Compound & Case & Functional & Remark & Result \\
\hline
nitrogen incorporated in place of oxygen in an amorphous In-Ga-O network (In-to-Ga ratio of 3 to 1) & original O-site coordination: 1 Ga + 3 In at 1.95, 2.14, 2.26 and 2.45 Å, respectively & HSE06 (relaxed in HSE06) & a learned potential made the glass; not checked against measurements, and a related check on crystals missed; one site in one model & effective U parameter (correlation energy) -0.27 eV \\
H/Si(001)-(2×1) with one subsurface C atom under the active site & reaction H* + H* → H2(g) (recombinative desorption) at neighbouring atoms of two dimers in one row (Si-H and Si-H), 2.36 nm² simulation cell & r2SCAN+rVV10 & this method missed its lab check on barriers & activation energy 2.71 eV; activation energy of the reverse reaction starting from the adsorbed products 0.39 eV \\
In-Ga-Zn oxide (amorphous, 1:3:2 metal atomic ratio) & O atom (bonded to 2 Ga and 1 Zn; 2.50 Å from the defect) at an O vacancy holding two H (charge 0; as two H on metals; the missing O was bonded to 2 Ga and 1 Zn; nearest metals Ga at 1.9 Å, Ga at 2.0 Å, Zn at 2.2 Å, Ga at 3.1 Å and Ga at 3.2 Å) & DFT (r2SCAN) & not checked against measurements; a learned potential made the glass; with the core hole its sign may differ & initial-state ΔBE(O 1s) vs. the O mean in the defect-free film 0.42 eV; O 1s BE shift (initial state only, same atom, defective minus pristine) -0.03 eV \\
the gas-phase reaction CuCp(C2H4) → CuCp + C2H4 & - & a collision-limit estimate on ωB97M(2)//PBE0-D3(BJ) & not checked against measurements & common logarithm of an upper bound on the high-pressure-limit rate constant in s⁻¹ at 200 °C -4.8; common logarithm of an upper bound on the high-pressure-limit rate constant in s⁻¹ at 300 °C -1.0; common logarithm of an upper bound on the high-pressure-limit rate constant in s⁻¹ at 400 °C 1.6 \\
reaction Ir(acac)(CO)2* → Ir(acac)(CO)* + CO* on Ir(111) precovered with 6.2 CH3 per nm² & 1.61 nm² cell, acac: acetylacetonate & optB88-vdW//rev-vdW-DF2 & the same calculation in rev-vdW-DF2 missed its lab check on clean surfaces' barriers & activation energy from the adsorbed reactant 0.38 eV; transition-state energy referenced to the vapour-phase reactant -1.30 eV; transition-state destabilization relative to the clean surface, both energies referenced to the gas (positive = less stable) 1.25 eV \\
adsorbed Mo monomer on a pseudomorphic Nb double layer on Ta(110) & - & r2SCAN+rVV10 & the added element's arrangement is assumed & nearest-neighbour distance to Nb at the saddle point for the most facile hop 2.35 Å; adatom z coordinate at the saddle point of the easiest hop, with the clean surface's topmost atom at z = 0 1.73 Å; Bader charge at the saddle point of the lowest-barrier hop -0.43 e; unsigned Hirshfeld spin moment of the adatom in the transition state for the easiest hop 0.00 Bohr magnetons \\
stepped Ru(10-15) slab with one Si-for-Ru substitution in its topmost atomic plane & - & BEEF-vdW on rescaled rev-vdW-DF2 geometries & the same calculation in rev-vdW-DF2 missed its lab check on pure metals & substitution energy of Si for Ru relative to bulk Si and bulk Ru -1.98 eV; segregation energy ΔE_seg referenced to a like site 3.9 Å beneath the surface (negative values favour this site) -1.51 eV \\
EtCp/Mo(110) & periodic surface cell of 1.12 square nanometres & rev-vdW-DF2 & at best metastable in rev-vdW-DF2; a forced packing, past saturation & Φ at 4.5 adsorbates per nm² 3.42 eV; q_Bader per adsorbate (average, 4.5 nm⁻²) -0.89 e \\
gas-phase electron-impact dissociative ionization SiH2F + e⁻ → H⁺ + SiHF + 2e⁻ & - & B2GP-PLYP-D3(BJ)//ωB97X-D3(BJ) & not checked against measurements & thermodynamic threshold (T = 0 K) 16.06 eV \\
Ge(100) (2×1) reconstructed surface with every dimer atom capped by one H & reaction PCl3 → PCl2* + Cl*, 1.28 nm² periodic slab model & r2SCAN+rVV10 & this method missed its lab check on barriers; a lower path may exist; a structure isn't fully relaxed; other bonds change too; the saddle may be that of another motion & barrier height measured from the adsorbed state 2.10 eV; ΔETS (vs. separated reactants) 1.77 eV \\
amorphous In-Ga-Zn oxide (In:Ga:Zn = 2:1:1) & O atom (bonded to 2 In and 2 Zn at 1.90 to 2.21 Å), defect-free, quenched sample 5 & HSE06 on r2SCAN geometries & such values missed their lab check; a learned potential made the glass & oxygen-17 quadrupolar coupling C_Q -1.01 MHz \\
InP & germanium dopant on a phosphorus site (GeP) & DD-RSH-CAM & - & nearest-neighbour Ge–In distance, charge state +1 2.61 Å; germanium displacement from the lattice site in the +1 charge state 0.04 Å; nearest-neighbour Ge–In distance, charge state 0 2.57 Å; germanium displacement from the lattice site in the 0 charge state 0.04 Å; nearest-neighbour Ge–In distance, charge state -1 2.55 Å; germanium displacement from the lattice site in the -1 charge state 0.02 Å \\